Computed values

Within HLE17, LaSbP2 (Cm) is found to have a calculated band gap of 0.0 eV.
AsLa6P2Te3 (P-1) was studied in r²SCAN, where its lattice constant a equals 4.397 Å, its lattice constant b equals 9.023 Å and its lattice constant c equals 10.04 Å.